Simulation summary

Crystal	Space group	Theory	ΔH_mix relative to Cu₂GeS₃ (Imm2) and Cu₂SnS₃ (Imm2) [meV per atom]
ordered Cu₂Sn₀.₅Ge₀.₅S₃	#8	hybrid DFT (HSE06)	1.858